Simulation summary

According to r2SCAN ΔSCF on r2SCAN+rVV10 geometries, a C atom (in C5H15N2Sn; bonded to 3 H and Sn) of the adsorbed product of the step O-H* + SnMe(NMe2)3 → O-SnMe(NMe2)2* + HNMe2 on hydroxylated wurtzite ZnO(0001) (5.6 bridging OH/nm²) (coverage 0.92 per nm²) (remark: not checked against measurements; the slab has an unscreened polarization field; the product may have lower forms) has a core-level C 1s binding-energy shift (relative to C bonded to 3 H and Sn in gaseous SnMe(NMe2)3) of -3.02 eV, an initial-state part of the C 1s shift (relative to C bonded to 3 H and Sn in gaseous SnMe(NMe2)3) of -1.80 eV and a final-state (screening) part of the C 1s shift (relative to C bonded to 3 H and Sn in gaseous SnMe(NMe2)3) of -1.22 eV. At the r2SCAN ΔSCF on r2SCAN+rVV10 geometries level, a C atom (in C2H6In; bonded to 3 H and In; one of 2 alike) of the adsorbed product of the step InMe3 → InMe2* + Me* on pristine TiN (100) facet (coverage 0.86 per nm²) (remark: not checked against measurements; the product may have lower forms) shows a C 1s CLS (ref.: C bonded to 3 H and In in InMe3 gas, WF of adsorbate-free surface added) of -2.89 eV, an initial-state part of the C 1s shift (relative to C bonded to 3 H and In in gaseous InMe3, after adding the adsorbate-free surface's work function) of -0.64 eV and a final-state (screening) part of the C 1s shift (relative to C bonded to 3 H and In in gaseous InMe3, after adding the adsorbate-free surface's work function) of -2.25 eV. According to r2SCAN ΔSCF on r2SCAN+rVV10 geometries, a C atom (bonded to 3 H and N; C-N 1.45 Å) of intact adsorbed Zr(NMe2)4 on hydroxylated monoclinic ZrO2(-111), with 4.5 bridging OH per nm² (coverage 0.75 per nm²) (remark: not checked against measurements; a bond of the surface opens) has a C 1s core-level shift (CLS) vs. gas-phase Zr(NMe2)4 C bonded to 3 H and N, mean of 8 alike atoms of -0.34 eV, an initial-state part of the C 1s shift (relative to C bonded to 3 H and N in gaseous Zr(NMe2)4, a mean over 8 such atoms) of 0.72 eV and a final-state (screening) part of the C 1s shift relative to C bonded to 3 H and N in gaseous Zr(NMe2)4, a mean over 8 such atoms of -1.06 eV. According to PBEsol ΔSCF on r2SCAN+rVV10 geometries, a C atom (in C3H9Si; bonded to 3 H and Si; one of 3 alike) of reacted SiMe3F (split into C3H9Si (on O) and F (on Hf)) on pristine monoclinic HfO2(-111) (coverage 0.76 per nm²) (remark: not checked against measurements; other products may be lower) has a core-level C 1s binding-energy shift (relative to C bonded to 3 H and Si in gaseous SiMe3F) of -0.89 eV. According to RPBE ΔSCF on r2SCAN+rVV10 geometries, a C atom (bonded to H, 2 C and Mo; C-C 1.47 to 1.48 Å, C-Mo 2.23 Å) of intact adsorbed Mo(C6H6)2 on bare Ru(0001) (coverage 0.99 per nm²) (remark: not checked against measurements; partly dissociated, with a bond stretched by over 18%; at best metastable, as a reacted form is lower) has a core-level C 1s binding-energy shift (relative to C bonded to H, 2 C and Mo in gaseous Mo(C6H6)2, after adding the adsorbate-free surface's work function) of -1.30 eV. At the HSE06 ΔSCF on r2SCAN+rVV10 geometries level, a C atom (in C5H15N2Si; bonded to 3 H and N; one of 4 alike) of the adsorbed product of the step O-H* + SiMe2(NMe2)2 → O-SiMe(NMe2)2* + CH4 on a-SiO2 (4.1 OH/nm²) (coverage 0.69 per nm²) (remark: not checked against measurements; one small patch, and a learned potential made the glass; the surface is metastable, as it has a lower form; the product may have lower forms) shows a carbon 1s core-level shift (CLS) vs. the C atom with 3 H and one N as nearest neighbours in the free SiMe2(NMe2)2 molecule of -0.08 eV. At the PBEsol ΔSCF on r2SCAN+rVV10 geometries level, a C atom (in C5H3F6O2; bonded to 3 F and C; one of 2 alike) of reacted hexafluoroacetylacetone (enol) (turned into C5H3F6O2 (with H from the slab, on Si)) on Si(100)-(2×1) with two H atoms per dimer, one at each end (coverage 0.85 per nm²) (remark: not checked against measurements; other products may be lower) shows a C 1s BE shift relative to the free Hhfac molecule (C bonded to 3 F and C), 2-atom average of -1.94 eV. At the PBEsol ΔSCF on r2SCAN+rVV10 geometries level, a C atom (in C8H24N4Ta; bonded to 3 H and N; one of 8 alike) of reacted Ta(NMe2)5 (split into C8H24N4Ta (on Mo) and C2H6N (on Mo)) on pristine molybdenum (110) substrate (coverage 0.89 per nm²) (remark: not checked against measurements; other products may be lower; the hole is probably overscreened in this small cell; a charge-transfer final state, so the main line may lie higher) shows a C 1s XPS chemical shift vs. C bonded to 3 H and N in gas-phase Ta[N(CH3)2]5 (adsorbate-free surface work function added) of 0.13 eV. At the r2SCAN ΔSCF on r2SCAN+rVV10 geometries level, a C atom (bonded to 3 H and N; one of 4 alike) of intact adsorbed Zr(NEtMe)4 on bare alpha-Al2O3 (0001) (coverage 0.73 per nm²) (remark: not checked against measurements) shows a C 1s CLS relative to gas-phase Zr(NEtMe)4 reference (C bonded to 3 H and N, mean over 4 atoms) of -0.28 eV, an initial-state part of the C 1s shift (relative to C bonded to 3 H and N in gaseous Zr(NEtMe)4, a mean over 4 such atoms) of 0.57 eV and a final-state (screening) part of the C 1s shift (relative to C bonded to 3 H and N in gaseous Zr(NEtMe)4, a mean over 4 such atoms) of -0.85 eV. According to PBEsol ΔSCF on r2SCAN+rVV10 geometries, a C atom (in C2H6N; bonded to 3 H and N; one of 2 alike) of reacted Ta(NMe2)5 (split into C8H24N4Ta (on W) and C2H6N (on W)) on pristine tungsten (110) substrate (coverage 0.88 per nm²) (remark: not checked against measurements; other products may be lower) has a C 1s XPS chemical shift vs. C bonded to 3 H and N in gas-phase Ta[N(CH3)2]5 (adsorbate-free surface work function added) of -0.14 eV. According to RPBE ΔSCF on r2SCAN+rVV10 geometries, a C atom (bonded to H and 2 C, and to Si of the surface) of intact adsorbed RuCp2 on pristine NiSi(010) in the Pnma setting with b as the smallest lattice parameter (coverage 0.89 per nm²) (remark: not checked against measurements; the thin slab distorts; the surface is metastable, as it has a lower form; partly dissociated, with a bond stretched by over 18%) has a C 1s core-level shift relative to C bonded to H, 2 C and Ru in gas-phase RuCp2 (adsorbate-free surface's work function added) of -1.15 eV. At the r2SCAN ΔSCF on HSE06 geometries level, a C atom (bonded to 1 H at 1.09 Å and 3 Si at 1.86 to 1.87 Å; bonded to the added H; 3.9 Å into the 4H-SiC from the interface at the Si face (0001) of 4H-SiC) at a Si vacancy with added 3 H (charge -1; 3.4 Å into the 4H-SiC from the interface at the Si face (0001) of 4H-SiC) in a stack of SiO2/4H-SiC (polar faces) (remark: atoms' shifts narrowly missed their lab check; one small model of the interface) shows a C 1s binding energy shift with respect to the average in the interior of defect-free 4H-SiC of -0.45 eV. According to PBEsol ΔSCF on r2SCAN+rVV10 geometries, a C atom (in C6H17HfN2O; bonded to 3 H and C; one of 2 alike) of the adsorbed product of the step O-Hf(NEtMe)3* + H2O → O-Hf(NEtMe)2(OH)* + HNEtMe (earlier: Hf(NEtMe)4 binds at O-H and loses NEtMe as HNEtMe) on amorphous InGaZnO4 with 6.9 OH per nm² (coverage 0.86 per nm²) (remark: not checked against measurements; one small patch, and a learned potential made the glass; the surface is metastable, as it has a lower form; the product may have lower forms) has a C 1s photoelectron peak shift on the binding-energy scale, taking C bonded to 3 H and one C in vapor-phase TEMAH as zero of -1.08 eV. According to PBEsol ΔSCF on r2SCAN+rVV10 geometries, a C atom (in C6H18N3Ti; bonded to 3 H and N; one of 6 alike) of the adsorbed product of the step Ti(NMe2)4 → Ti(NMe2)3* + NMe2* on pristine iridium (111) substrate (coverage 0.98 per nm²) (remark: not checked against measurements; the product may have lower forms) has a core-level C 1s binding-energy shift (relative to C bonded to 3 H and N in gaseous Ti(NMe2)4, a mean over 8 such atoms, after adding the adsorbate-free surface's work function) of 0.07 eV. At the HSE06 ΔSCF on r2SCAN+rVV10 geometries level, a C atom (bonded to H and 2 C, and to Si of the surface) of intact adsorbed RuCp2 on bare β-Si3N4(0001) (coverage 0.67 per nm²) (remark: not checked against measurements; the surface is metastable, as it has a lower form; partly dissociated, with a bond stretched by over 18%) shows a core-level C 1s binding-energy shift (relative to C bonded to H, 2 C and Ru in gaseous RuCp2) of -0.51 eV. According to r2SCAN ΔSCF on r2SCAN+rVV10 geometries, a C atom (in C2H6Ga; bonded to 3 H and Ga; one of 2 alike) of the adsorbed product of the step O-H* + GaMe3 → O-GaMe2* + CH4 on hydroxylated anatase TiO2(001) surface (4.7 terminal OH/nm²) (coverage 0.78 per nm²) (remark: not checked against measurements; the real surface's full reconstruction is left out; the product may have lower forms) has a C 1s binding energy shift with respect to C bound to 3 H and one Ga in gaseous trimethylgallium of -0.94 eV, an initial-state contribution to the C 1s core-level shift relative to C bonded to 3 H and Ga in gaseous GaMe3 of 0.20 eV and a screening (final-state) component of the C 1s XPS shift relative to C bonded to 3 H and Ga in free Ga(CH3)3 molecules of -1.14 eV.